Ni(acac)2 adsorbed on Ni/Si-terminated NiSi(111) precovered with 1.3 acac per nm², 1.54 nm² cell, acac: acetylacetonate by r²SCAN+rVV10//rev-vdW-DF2 (remark: the same calculation in rev-vdW-DF2 missed its lab check on clean surfaces) -> binding energy to the surface (negative if bound) -1.95 eV
CH3CH(CH3)CH3 adsorbate on the silicon-terminated (112) face of tetragonal-phase WSi2 by r²SCAN+rVV10//rev-vdW-DF2 (remark: the same calculation in rev-vdW-DF2 missed its lab check) -> binding energy to the surface (negative if bound) -0.41 eV, E_form using CH4 gas and H2 gas as references 1.75 eV
cyclo[CH(CH2CH3)CH2CH2CH2CH2CH2](ads) on Mo(321) by rev-vdW-DF2 (remark: this method missed its lab check) -> binding energy to the surface (negative if bound) -0.95 eV, E_form using CH4 gas and H2 gas as references 4.05 eV
ZrCl4 adsorbate on the clean (100) surface of copper, molecularly adsorbed at 0.99 per nm² by vdW-DF2 (remark: the same calculation in r2SCAN+rVV10 missed its lab check) -> ΔE_ads (negative means binding) -0.50 eV
HNEtMe adsorbed on Si(100)-(2×1), with one OH and one H on each dimer, and every OH on the same side of the row, molecularly adsorbed at 0.85 per nm² by HSE06-D3//r²SCAN+rVV10 (remark: not checked against measurements) -> ΔE_ads (negative means binding) -0.91 eV
acetone adsorbed on bare monoclinic HfO2(-111), molecularly adsorbed at 0.76 per nm² by HSE06-D3//r²SCAN+rVV10 (remark: a bond of the surface opens) -> ΔE_ads (negative means binding) -1.79 eV
SiCl4 adsorbate on a (111) diamond face whose top carbon atoms each carry one hydrogen atom, molecularly adsorbed at 1.14 per nm² by rev-vdW-DF2//r²SCAN+rVV10 (remark: not checked against measurements) -> ΔE_ads (negative means binding) -0.30 eV
SiMe3(OH) adsorbed on α-cristobalite SiO2(101) with 4.9 single silanols per nm², molecularly adsorbed at 0.61 per nm² by r²SCAN+rVV10 (remark: this method missed its lab check) -> ΔE_ads (negative means binding) -0.93 eV
dicobalt hexacarbonyl tert-butylacetylene adsorbed on fluorinated monoclinic ZrO2(-111), with 18.0 F per nm², molecularly adsorbed at 0.75 per nm² by RPBE-D3//r²SCAN+rVV10 (remark: not checked against measurements; the surface is metastable, as it has a lower form) -> ΔE_ads (negative means binding) -0.53 eV
SiMe3(NMe2) adsorbed on a free monolayer of WSe2, molecularly adsorbed at 0.66 per nm² by r²SCAN+rVV10 (remark: not checked against measurements) -> ΔE_ads (negative means binding) -0.53 eV
Ni(acac)2 adsorbed on Si-terminated NiSi2(111), acac: acetylacetonate by optB88-vdW//rev-vdW-DF2 (remark: the same calculation in rev-vdW-DF2 missed its lab check) -> binding energy to the surface (negative if bound) -1.97 eV, formation energy referenced to solid Ni and gas-phase CH4, H2O and H2 8.82 eV
benzotriazole adsorbed on amorphous Al2O3 with 7.2 OH per nm², molecularly adsorbed at 0.90 per nm² by ωB97M-V//r²SCAN+rVV10 (remark: not checked against measurements; one small patch, and a learned potential made the glass; the surface is metastable, as it has a lower form) -> ΔE_ads (negative means binding) -1.53 eV
EtOH adsorbed on Ge(100)-(2×1), with one OH and one H on each dimer, and every OH on the same side of the row, molecularly adsorbed at 0.78 per nm² by HSE06-D3//r²SCAN+rVV10 (remark: not checked against measurements) -> ΔE_ads (negative means binding) -0.80 eV
TiCpCl3 adsorbed on Si-terminated C54-TiSi2(111) precovered with 7.3 CH3 per nm², 1.36 nm² surface supercell by r²SCAN+rVV10//rev-vdW-DF2 (remark: the same calculation in rev-vdW-DF2 missed its lab check on clean surfaces; the surface itself rearranges; the layer rearranges into a lower form than its reference; may include a further rebuilding of the surface) -> binding energy to the surface (negative if bound) -0.64 eV, E_ads − E_ads(clean surface), positive if weaker -0.04 eV
ZnEt2 adsorbed on bare TiN(100), coverage 0.56 per nm², intact by vdW-DF2 (remark: the same calculation in r2SCAN+rVV10 missed its lab check) -> ΔE_ads (negative means binding) -0.59 eV
cyclo[C(CH2)CHCHCHCH] adsorbed on Al/Sc-terminated Al3Sc(111) precovered with 12.1 N per nm², 1.16 nm² surface supercell by RPBE//rev-vdW-DF2 (remark: the same calculation in rev-vdW-DF2 missed its lab check on clean surfaces; the surface itself rearranges; the layer rearranges into a lower form than its reference; the layer has a lower arrangement that the search missed; may include a further rebuilding of the surface) -> binding energy to the surface (negative if bound) -1.87 eV, E_ads − E_ads(clean surface), positive if weaker -0.67 eV
GeCl4 adsorbate on a substrate-free MoS2 monolayer, molecularly adsorbed at 0.72 per nm² by HSE06-D3//r²SCAN+rVV10 (remark: not checked against measurements) -> ΔE_ads (negative means binding) -0.64 eV
MeOH adsorbed on hydroxylated bixbyite Y2O3(111), with 3.1 bridging OH per nm², molecularly adsorbed at 0.52 per nm² by r²SCAN+rVV10 (remark: not checked against measurements; a bond of the surface opens) -> ΔE_ads (negative means binding) -1.14 eV
N2 adsorbate on the clean (0001) surface of cobalt, molecularly adsorbed at 1.19 per nm² by RPBE (remark: the same calculation in r2SCAN+rVV10 missed its lab check) -> ΔE_ads (negative means binding) -0.16 eV
Ru(EtCp)2 adsorbed on bare Si0.5Ge0.5(100), with buckled dimers (p(2×2)), coverage 0.82 per nm², intact by ωB97M-V//r²SCAN+rVV10 (remark: the same calculation in r2SCAN+rVV10 missed its lab check; partly dissociated, with a bond stretched by over 18%; one random arrangement of the alloy) -> ΔE_ads (negative means binding) -1.18 eV
CH3CN adsorbed on Al/Co-terminated CoAl(110) by rev-vdW-DF2 (remark: this method missed its lab check) -> binding energy to the surface (negative if bound) -2.17 eV, reaction energy to form it from the gases CH4, NH3 and H2 1.24 eV
NH3/Ru(10-11) by rev-vdW-DF2 (remark: this method missed its lab check) -> binding energy to the surface (negative if bound) -1.22 eV
CF4 adsorbed on the bare a-InGaZnO4 surface (a = amorphous), molecularly adsorbed at 0.86 per nm² by r²SCAN+rVV10 (remark: not checked against measurements; one small patch, and a learned potential made the glass) -> ΔE_ads (negative means binding) -0.48 eV
GeH4 adsorbate on the clean (111) surface of aluminum, molecularly adsorbed at 0.91 per nm² by vdW-DF2 (remark: the same calculation in r2SCAN+rVV10 missed its lab check) -> ΔE_ads (negative means binding) -0.20 eV
CH3CH2CH3/Rh(211) by rev-vdW-DF2 (remark: this method missed its lab check) -> binding energy to the surface (negative if bound) -0.52 eV, E_form using CH4 gas and H2 gas as references 0.81 eV
SiH3(NMe2) adsorbed on β-Si3N4(0001) with 6.0 NH2 and 6.0 NH per nm², molecularly adsorbed at 0.67 per nm² by HSE06-D3//r²SCAN+rVV10 (remark: not checked against measurements) -> ΔE_ads (negative means binding) -0.45 eV
H2O adsorbed on bare Pd(111), coverage 0.95 per nm², intact by RPA@PBEsol//r²SCAN+rVV10 (remark: this method missed its lab check) -> ΔE_ads (negative means binding) -0.29 eV
NMe3 adsorbed on 4H-SiC(0001), with one OH on each top Si atom, coverage 1.02 per nm², intact by r²SCAN+rVV10 (remark: not checked against measurements; an idealized termination) -> ΔE_ads (negative means binding) -0.60 eV
SiH2I2(ads) on Mo3Si(110) with Si termination by optB88-vdW//rev-vdW-DF2 (remark: the same calculation in rev-vdW-DF2 missed its lab check; some starts fell apart, so it may be short-lived) -> binding energy to the surface (negative if bound) -1.75 eV, reaction energy to form it from the gases HI, SiH4 and H2 -3.11 eV
benzene adsorbed on bare α-MoO3(010), coverage 0.77 per nm², intact by ωB97M-V//r²SCAN+rVV10 -> ΔE_ads (negative means binding) -0.30 eV
AlMe3 adsorbed on zinc-blende ZnS(110), with one H2S for each top Zn, a third of them split into SH and H, molecularly adsorbed at 0.82 per nm² by RPBE-D3//r²SCAN+rVV10 (remark: not checked against measurements; counts from the monomer, though the vapour can be largely dimers) -> ΔE_ads (negative means binding) -0.84 eV
SiCl4 on hydroxylated β-Ga2O3(010) with 5.8 μ1-OH and 5.8 bridging OH per nm², molecularly adsorbed at 0.73 per nm² by ωB97M-V//r²SCAN+rVV10 (remark: not checked against measurements; at best metastable, as a reacted form is lower in r2SCAN+rVV10; a bond of the surface opens) -> ΔE_ads (negative means binding) -1.22 eV